Simulation summary

Ca3RhCu (P21/m), -1.6% (100) biaxial strain
functional: DFT-PBEsol
strain-induced change in total energy: 3.150 meV/atom
average in-plane normal stress (+ tensile, − compressive): -1.216 GPa

AuRh7 (Fm-3m), +2.4% [110] uniaxial strain
functional: GFN1-xTB (tight binding)
strain-induced change in total energy: 3.090 meV/atom
stress along the uniaxial loading direction (positive for tension): 2.202 GPa